crystal	space group	case	functional	average distance between the defect S atom and 2 neighboring Hf atoms [Å]
monoclinic hafnium(IV) oxide	P2_1/c, no. 14	S incorporated on the O sublattice, q = 0, 3-coordinate O site, point group C1	PBEsol at r2SCAN's lattice	2.370